Calculated properties

Within r2SCAN, Mg3PdGa (Pmmn, #59) is found to have a Ga NQCC (absolute value) of 22.4 MHz and a position of the highest-frequency peak in the gallium NQR spectrum of 11.4 MHz.